When VGeAl in Fdd2, No. 43 is calculated with GGA-PBEsol, the theoretical energy band gap is 0.00 eV.
We ran GGA-PBEsol on Ca3In2As4 in Pnnm, No. 58 and found that its theoretical energy band gap is 0.17 eV.
We ran DFT-LDA on NbMo3C2N2 in P3m1, No. 156 and found that its theoretical energy band gap is 0.00 eV.
When ordered W0.5Mo0.5O3 in P2_1/m, No. 11 is calculated with PBE0@PBE, the theoretical energy band gap is 3.28 eV.
When Ti2CN in P4/mmm, No. 123 (uniaxial strain ∥ [100]: +1.6%) is calculated with revPBE, the theoretical energy band gap is 0.00 eV.
When a sheet of TlInNb2S4Se4 is calculated with HSE06 hybrid DFT (remark: doubtful: the step to a band edge, which was taken from another method's bands, may not hold here), the theoretical energy band gap is 0.00 eV.
When α-TeVO4 in P21/c (+1.5% uniaxial strain along [100]) is calculated with GGA-PBE, the theoretical energy band gap is 0.38 eV.
We ran GGA-PBE on ordered Hf0.5Zr0.5O2 in Cmmm, No. 65 (+3% biaxial strain in (001), no Poisson relaxation) and found that its theoretical energy band gap is 3.42 eV.
When spinel iron chromium sulfide is calculated with rev-vdW-DF2 (remark: doubtful: the cell's symmetry or starting geometry may have kept it from a lower structure), the theoretical energy band gap is 0.00 eV.
When lithium aluminum hydride in I4_1/a, No. 88 (uniaxial strain ∥ [001]: +2%) is calculated with GW (G0W0 from PBEsol), the theoretical energy band gap is 5.54 eV.
When ordered Ge0.5Sn0.5O2 in Pmn2_1, No. 31 is calculated with GGA-PBEsol, the theoretical energy band gap is 0.97 eV.
When LiNbO3 (R3c) is measured, the band gap is 4.0 eV (approximate). When paraelectric lithium niobate is calculated with HSEsol, the theoretical energy band gap is 3.81 eV.